Computed values

r²SCAN gives the (001) surface of ZrCoGe (Pnma) (10.7 Å film) a surface energy of 2.53 J/m².
HSEsol gives intermetallic Np2Ni2In (100) (P4/mbm, #127) (3.5 Å thick layer) (remark: not the ground state; doubtful: it includes the strain energy of another functional's geometry) a surface energy of 1.21 J/m².
r²SCAN predicts that a (010)-oriented surface of AuGaTe3 (gold gallium telluride) (P-1, #2) (12.8 Å thick layer) (remark: doubtful: it includes the strain energy of another functional's geometry) has a surface energy of 0.19 J/m².
BEEF-vdW predicts that a (010)-oriented surface of Pd2NiTe2 (palladium nickel telluride) (Ibam, #72) (22.5 Å thick layer) (remark: doubtful: it includes the strain energy of another functional's geometry) has a surface energy of 0.21 J/m².
LDA predicts that the (001) surface of In2S2Se (C2/c) (6.0 Å film) (remark: doubtful: it includes the strain energy of another functional's geometry) has a surface energy of 0.37 J/m².
PET-OMat-S (machine-learned potential) predicts that intermetallic MnFe3PtPd (110) (Pmm2, #25) (4.3 Å thick layer) has a surface energy of 1.77 J/m².
HSE06 predicts that tetragonal MoO2 (110) (9.8 Å thick layer) (remark: doubtful: it includes the strain energy of another functional's geometry) has a surface energy of 1.27 J/m².
PBEsol predicts that a (100)-oriented surface of YAuO (yttrium gold oxide) (P4/nmm, #129) (7.6 Å thick layer) has a surface energy of 1.06 J/m².
N12 gives intermetallic CsRbAu2 (110) (Amm2, #38) (12.1 Å thick layer) (remark: doubtful: it includes the strain energy of another functional's geometry) a surface energy of 0.10 J/m².
HSE06 gives intermetallic Sc4Ag2CuAl (11-20) (R-3m, #166) (4.7 Å thick layer) (remark: doubtful: it includes the strain energy of another functional's geometry) a surface energy of 1.31 J/m².
HSE06 predicts that a (010)-oriented surface of WCrO4 (tungsten chromium oxide) (Cmmm, #65) (13.4 Å thick layer) (remark: not the ground state; doubtful: it includes the strain energy of another functional's geometry) has a surface energy of 0.88 J/m².
LDA gives a (010)-oriented surface of SrNiF4 (strontium nickel fluoride) (Cmc2_1, #36) (21.5 Å thick layer) (remark: not the ground state; doubtful: it includes the strain energy of another functional's geometry) a surface energy of 0.60 J/m².
MACE-MPA-0 (machine-learned potential) predicts that a (010)-oriented surface of Sc5ZrN6 (scandium zirconium nitride) (C2/m, #12) (14.3 Å thick layer) has a surface energy of 2.53 J/m².
r²SCAN gives the (110) surface of Zr2Ni2GaSb (I-42d) (10.5 Å film) a surface energy of 1.96 J/m².
r²SCAN+D3(BJ)-ATM predicts that FrLiZnPo2 (100) (I-4m2, #119) (9.1 Å thick layer) (remark: doubtful: it includes the strain energy of another functional's geometry) has a surface energy of 0.36 J/m².
r²SCAN predicts that intermetallic SrCaPdGa (010) (Amm2, #38) (10.9 Å thick layer) has a surface energy of 0.77 J/m².